Simulation summary

We ran PET-OMat-S (machine-learned potential) on the (101) surface of CuAl2-type Ta2Ni (I4/mcm) (5.8 Å film) and found that its surface energy γ is 2.7 J m-2.

When the (11-20) surface of CdZnTe2 (P3m1) (6.8 Å film) is calculated with DFT (PBE), the surface energy γ is 0.2 J m-2.

We ran MACE-MPA-0 (machine-learned potential) on the (001) α-elemental iron surface (film 21.2 angstroms in thickness) and found that its surface energy γ is 2.5 J m-2. When Fe (δ, Im-3m) is measured, the mean surface energy is 1.91 J/m² (at melting point, in argon, zero creep).

When the (001) stannic sulfide surface (Fd-3m, No. 227) (film 10.3 angstroms in thickness) is calculated with DFT (PBE) (remark: doubtful: it includes the strain energy of another functional's geometry), the surface energy γ is 0.3 J m-2.

When the (010) As3Ga2In surface (Cmc2_1, No. 36) (film 3.5 angstroms in thickness) is calculated with r2SCAN meta-GGA, the surface energy γ is 0.5 J m-2.

We ran PET-OMat-S (machine-learned potential) on the (110) surface of RuRhAgAl (F-43m) (6.6 Å film) and found that its surface energy γ is 1.5 J m-2.

When the (100) surface of HfTiO4 (C2/m) (10.1 Å film) is calculated with SevenNet-0+D3(BJ) (machine-learned potential), the surface energy γ is 1.2 J m-2.

When the (11-20) surface of Zn2SSe (R3m) (7.8 Å film) is calculated with PBE+D3(BJ) (remark: doubtful: it includes the strain energy of another functional's geometry), the surface energy γ is 0.6 J m-2.

When the (11-20) AlBN2 surface (P3m1, No. 156) (film 7.1 angstroms in thickness) is calculated with PBE+D3(BJ) (remark: doubtful: it includes the strain energy of another functional's geometry), the surface energy γ is 1.5 J m-2.

We ran LAK on the (11-20) surface of CaMgTe2 (P3m1) (9.5 Å film) (remark: doubtful: it includes the strain energy of another functional's geometry) and found that its surface energy γ is 0.3 J m-2.

We ran PET-OMat-S (machine-learned potential) on the (110) CoScTe surface (F-43m, No. 216) (film 4.3 angstroms in thickness) and found that its surface energy γ is 1.0 J m-2.

When the (110) surface of Li2SiO3 (Cmc21) (9.2 Å film) is calculated with r²SCAN+D4 (remark: doubtful: it includes the strain energy of another functional's geometry), the surface energy γ is 1.8 J m-2.

When the (110) Co2Fe2NiPt surface (P4/mmm, No. 123) (film 8.2 angstroms in thickness) is calculated with EAM (force field), the surface energy γ is 2.1 J m-2.

When the (100) zirconium orthogermanate surface (I-4m2, No. 119) (film 5.8 angstroms in thickness) is calculated with PET-OMat-S (machine-learned potential), the surface energy γ is 0.7 J m-2.

When the (100) N4Ta3W surface (Imm2, No. 44) (film 5.8 angstroms in thickness) is calculated with r2SCAN meta-GGA, the surface energy γ is 2.9 J m-2.

We ran PET-OMAD-S (machine-learned potential) on the (100) GePd2Si surface (Pmn2_1, No. 31) (film 6.9 angstroms in thickness) and found that its surface energy γ is 1.4 J m-2.

We ran DFT (PBEsol) on the (010) surface of HfZrO4 (Pc) (10.5 Å film) and found that its surface energy γ is 1.5 J m-2.

We ran DFT-LDA on the (010) surface of AuSe (C2/m) (7.5 Å film) and found that its surface energy γ is 0.9 J m-2.

When the (10-10) molybdenum mononitride surface (P6_3/mmc, No. 194) (film 9.9 angstroms in thickness) is calculated with PET-OMAD-S (machine-learned potential), the surface energy γ is 1.8 J m-2.

We ran MACE-MPA-0+D3(BJ) (machine-learned potential) on the (100) Ga2PSb surface (Pmn2_1, No. 31) (film 4.1 angstroms in thickness) and found that its surface energy γ is 0.6 J m-2.

When the (100) AuPd surface (P4/nmm, No. 129) (film 7.2 angstroms in thickness) is calculated with revPBE (remark: doubtful: it includes the strain energy of another functional's geometry), the surface energy γ is 1.1 J m-2.

We ran DFT (PBEsol) on the (001) surface of Cd2P3I (C2/c) (14.7 Å film) and found that its surface energy γ is 0.7 J m-2.

When the (10-10) surface of wurtzite CdSe (P63mc) (15.2 Å film) is calculated with MS2 (remark: doubtful: it includes the strain energy of another functional's geometry), the surface energy γ is 0.3 J m-2.

We ran DFT (PBEsol) on the (100) Ag2NiSn surface (P4/nmm, No. 129) (film 4.2 angstroms in thickness) and found that its surface energy γ is 1.1 J m-2.

When the (0001) Mg2O8Pt3 surface (R-3m, No. 166) (film 4.8 angstroms in thickness) is calculated with DFT (PBE) (remark: doubtful: it includes the strain energy of another functional's geometry), the surface energy γ is 0.8 J m-2.

When the (11-20) AsI2KSr2 surface (P-6m2, No. 187) (film 6.7 angstroms in thickness) is calculated with PET-MAD-S 1.6 (machine-learned potential), the surface energy γ is 0.5 J m-2.

We ran PET-OMat-S+D3(BJ) (machine-learned potential) on the (110) gallium(III) antimonide surface (film 8.6 angstroms in thickness) and found that its surface energy γ is 0.7 J m-2.

When the (001) C49 titanium disilicide surface (Cmcm, No. 63) (film 5.3 angstroms in thickness) is calculated with DFT-LDA, the surface energy γ is 2.0 J m-2.

When the (110) indium(II) telluride surface (Fm-3m, No. 225) (film 13.1 angstroms in thickness) is calculated with DFT-LDA (remark: doubtful: it includes the strain energy of another functional's geometry), the surface energy γ is 0.5 J m-2.

When the (110) Heusler AlRu2Ti surface (Fm-3m, No. 225) (film 6.4 angstroms in thickness) is calculated with DFT (PBEsol), the surface energy γ is 2.6 J m-2.

When the (100) surface of D022 VAl3 (I4/mmm) (5.7 Å film) is calculated with PET-OMat-S (machine-learned potential), the surface energy γ is 1.8 J m-2.

We ran r2SCAN meta-GGA on the (100) Al4Ba surface (I4/mmm, No. 139) (film 6.9 angstroms in thickness) (remark: doubtful: it includes the strain energy of another functional's geometry) and found that its surface energy γ is 0.9 J m-2.